Compound  Space group  System  Method  Remark  Result
bare W(110)  -  tetrakis(dimethylamido)molybdenum adsorbed on a full inhibitor layer of acetic acid (bound by AcOH → C2H3O2* + ½ H2; 7.4 per nm²), 1.48 nm² cell  rev-vdW-DF2//r2SCAN+rVV10  not checked against measurements  molecular adsorption energy (negative if bound) -0.47 eV
gaseous OsOCl4  -  name: tetrachlorooxoosmium  binary-encounter-Bethe (BEB) theory on Hartree-Fock orbitals with an ωB97M-V threshold  not checked against measurements; its ionization threshold is unsure; Hartree-Fock's electronic state may differ from DFT's  peak total electron-impact ionization cross section 16.8 Å²; electron energy at the peak of the ionization cross section 78 eV
hydroxylated α-Al2O3(0001) (15.3 bridging OH/nm²)  -  band of the Al-O stretch of OH bonded to two Al (the lower in wavenumber of 2 such; 2 modes per cell) at the reacting site after the step O-H* + MoOCl4 → O-MoOCl3* + HCl, 1.4 nm² supercell  r2SCAN+rVV10  such values missed their lab check in r2SCAN+rVV10; the product may have lower forms; less sure, as it couples to atoms that were held  harmonic wavenumber (intensity-weighted mean) 676 cm-1
amorphous InGaZnO4 with a low mass density of 5.24 g cm⁻³  -  O atom (bonded to 2 Ga and 1 Zn; 3.94 Å from the defect) at an O vacancy holding two H (charge +2; as one H on metal and a hydroxyl; the missing O was bonded to 2 In and 2 Zn; nearest metals Zn at 1.9 Å, Zn at 2.0 Å, In at 2.3 Å, In at 2.7 Å and Ga at 3.5 Å)  r²SCAN  such values missed their lab check; a learned potential made the glass  quadrupole coupling C_Q of ¹⁷O 5.75 MHz; field-gradient asymmetry η 0.26
the reaction SiCl2I* → SiClI* + Cl* on Si-terminated HfSi(210) (axes b < c < a)  -  -  RPBE//rev-vdW-DF2  -  activation barrier from the adsorbed reactant 0.09 eV
O-site vacancy in 1:1 In:Ga amorphous oxide (cation atomic ratio)  -  simulation cell of 180 atoms, sample ID 1  HSE06 (relaxed in HSE06)  a learned potential made the glass; not checked against measurements; the highest saddle's energy is only estimated  long-range migration barrier from the deepest site (charge +2) 1.45 eV
cleavage of the Si–O bond by aqueous OH⁻ in the Si(OSiH3)(OH)F-OSiH3 cluster model of SiO2  -  3 extra explicit H2O, [etchant] = 1 M, associative pathway  ωB97M-V/SMD//B3LYP-D4  this method missed its lab check; the change with temperature is unreliable  Gibbs energy barrier at 80 °C (largest rise from the reactants or any minimum reached first) 61.5 kJ/mol; log10 of the Eyring rate per bond in s⁻¹ (80 °C, 1 mol/L of etchant) 3.8
monoclinic hafnia  -  N_O, O site with 3 Hf ligands, mean bond length 2.08 Å, net spin moment 1 μB when the charge is +6 and 0 μB when it is +5, metastable geometry at charge +5  r²SCAN  it has rearranged away from the named sites; an unsure charge correction; one charge would lose its carrier to a band  mass-weighted displacement ΔQ between the charge states (+6/+5) 3.59 amu^½ Å; largest displacement of an atom between the charge states (+6/+5) 0.43 Å
pair of neutral Pd and Os atoms in vacuum  -  lowest-energy state found, zero impact parameter, as a function of c.m. collision energy  scalar-relativistic ωB97M-V  not checked against measurements; lacks spin-orbit coupling, which matters here  distance of closest approach (at 1 eV) 1.936 Å; distance of closest approach (at 3 eV) 1.841 Å; distance of closest approach (at 10 eV) 1.656 Å; distance of closest approach (at 30 eV) 1.436 Å; distance of closest approach (at 100 eV) 1.185 Å
indium(III) phosphide  F-43m  pure shear stress on the (111) plane in the [1-10] direction  r²SCAN  -  strain normal to the plane (at 21% shear strain) -0.2 %; strain normal to the plane (at 24.5% shear strain) -0.4 %; strain normal to the plane (at 28% shear strain) -0.7 %; strain normal to the plane (at 31.5% shear strain) -1.0 %; strain normal to the plane (at 35% shear strain) -1.4 %; strain normal to the plane (at 38.5% shear strain) -1.9 %
2H-molybdenum disulphide  -  Ta_i  r2SCAN+rVV10  this charge state isn't settled  distance from the Ta atom to its nearest neighbour, S (charge +1) 2.46 Å; distance from the Ta atom to its nearest neighbour, S (charge 0) 2.25 Å
gas-phase dissociative ionization e⁻ + ZrCl4(PMe3) → ZrCl4⁺ + PMe3 + 2 e⁻  -  -  r2SCAN-D4//ωB97X-D3(BJ)  not checked against measurements  thermochemical threshold energy at 0 K 12.08 eV
amorphous 2:1:3 indium-gallium-zinc oxide  -  Ga atom (neighbours O at 1.83, 1.88 and 1.88 Å; H at 1.58 Å; nearest metal Zn at 2.89 Å; 1.58 Å from the defect) at an O vacancy holding one H (charge +1; as H on metal; the missing O was bonded to 1 In, 2 Ga and 1 Zn; nearest metals Ga at 1.8 Å, Zn at 2.0 Å, Ga at 2.3 Å, In at 2.6 Å and In at 3.3 Å)  LAK ΔSCF on r2SCAN geometries  not checked against measurements; a learned potential made the glass; without the cell's charged background, about 0.2 eV higher per unit of positive charge  core-level Ga 2p binding-energy shift (relative to its element's mean in the defect-free film) 0.07 eV
entrance-channel complex of the gas-phase MoO2Br2 + CH3OH → MoO2(CH3O)Br + HBr protolysis  -  2S+1 = 1  ωB97M-V//ωB97X-D3(BJ)  not checked against measurements  enthalpy at 298 K relative to the separated reactants -46.7 kJ/mol
amorphous SiO2 surface with an OH density of 4.1 nm⁻²  -  reaction O-H* + Ru(tmm)(CO)3 → O-Ru(CO)3(tmm·H)* (Ru(tmm)(CO)3 = tricarbonyl(trimethylenemethane)ruthenium) at a full inhibitor layer of trimethoxy(propyl)silane (bound by Si(nPr)(OMe)3 + H* → SiC5H13O2* + CH4O; 2.8 per nm²), in-plane cell area 1.45 nm², pressure of the gas 10 Pa  transition-state theory on r2SCAN+rVV10  not checked against measurements; an upper limit; from a constrained structure, not a true saddle; one patch of a glass that a learned potential made; the slab has a lower form; the true top may be higher; with estimated vibrations  log10 of the prefactor of the reaction from the adsorbed state in s⁻¹ (250 °C) 11.9; log10 of the rate constant of the reaction from the adsorbed state in s⁻¹ (250 °C) -9.4
am-In2O3  -  O atom (bonded to 4 In; 3.56 Å from the defect) at an O vacancy (charge +2; the missing O was bonded to 3 In; nearest metals In at 2.5 Å, In at 2.7 Å, In at 2.8 Å, In at 2.9 Å and In at 3.6 Å)  HSE06 on r2SCAN geometries  such values missed their lab check; a learned potential made the glass  quadrupole coupling C_Q of ¹⁷O 2.74 MHz
gaseous Ti(OiPr)4  -  name: tetraisopropoxotitanium (TTIP)  binary-encounter-Bethe (BEB) theory on Hartree-Fock orbitals with an ωB97M-V threshold  not checked against measurements; Hartree-Fock's electronic state may differ from DFT's  total electron-impact ionization cross section at 70 eV 39.2 Å²; total electron-impact ionization cross section at 100 eV 39.1 Å²; total electron-impact ionization cross section at 200 eV 32.0 Å²; total electron-impact ionization cross section at 500 eV 19.2 Å²; total electron-impact ionization cross section at 1000 eV 11.8 Å²
the reaction PF2* → PF* + F* on Ru/Si-terminated CsCl-type RuSi(110)  -  -  rev-vdW-DF2  not checked against measurements  reaction energy (each species adsorbed separately) 0.16 eV
otherwise clean GaN(11-20)  -  reaction H2O(g) + CH3* → OH* + CH4(g) (exchange with a surface group; the molecule's H atom bonds to the surface group's C atom, and the rest of the molecule stays on the surface) at a surface Ga atom, a neighbouring N bears H, 1.14 nm² cell  r2SCAN+rVV10  not checked against measurements  adsorption energy before reaction (negative if bound) -1.66 eV; reaction energy (from the separated reactants to the separated products) -0.20 eV
elementary step BHF2* + * → BHF* + F* on Mo(111)  -  -  harmonic transition-state theory on optB88-vdW//rev-vdW-DF2  the same calculation in rev-vdW-DF2 missed its lab check on barriers  log10 of the forward rate constant in s⁻¹ (200 °C) 9.1; log10 of the forward rate constant in s⁻¹ (300 °C) 9.8; log10 of the forward rate constant in s⁻¹ (400 °C) 10.2; log10 of the backward rate constant in s⁻¹ (300 °C, per site at unit coverages) 6.8; log10 of the reaction probability per collision from the gas (300 °C) 0.0
uncovered (111) face of CoSi2 with a terminal silicon–cobalt–silicon trilayer  -  C atom (bonded to 3 H and N; one of 4 alike) of intact adsorbed SiMe2(NMe2)2, coverage 0.91 × 10¹⁴ cm⁻²  RPBE ΔSCF on r2SCAN+rVV10 geometries  not checked against measurements; the hole is probably overscreened in this small cell  core-level C 1s binding-energy shift (relative to C bonded to 3 H and N in gaseous SiMe2(NMe2)2, after adding the adsorbate-free surface's work function) -0.06 eV
tungsten replacing aluminum at a Σ5 (310)[001] symmetrical tilt boundary in CsCl-structured RuAl  -  solute coverage 3.55 atoms/nm²  r²SCAN  the solute's site lies off the boundary plane  shortest W-Ru distance 2.56 Å; shortest W-Al distance 2.88 Å; shortest W-W distance 2.98 Å; Bader charge of the W solute 0.90 e; expansion normal to the boundary, relative to the clean one 0.12 Å
gaseous Si2  -  name: disilicon  PBE0-D3(BJ)//ωB97X-D3(BJ)  this method's mean absolute error is over its lab check's limit  adiabatic electron affinity 1.99 eV
clean Ru(0001)  -  reaction Ru(cymene)(chd) → Ru(cymene)* + chd* (Ru(cymene)(chd) = (1,3-cyclohexadiene)(p-cymene)ruthenium) at a full inhibitor layer of butanethiol (bound by BuSH → C4H9S* + ½ H2; 5.7 per nm²), 1.57 nm² surface unit cell  r2SCAN+rVV10  not checked against measurements; a surface atom is drawn up, over an unknown barrier; from a constrained structure, not a true saddle; its electronic state is in doubt  transition-state energy (relative to the separated reactants) 8.15 eV; activation barrier (from the adsorbed state) 8.82 eV; shift of the transition-state energy by the inhibitor (inhibited less uninhibited surface, each at its best site) 10.96 eV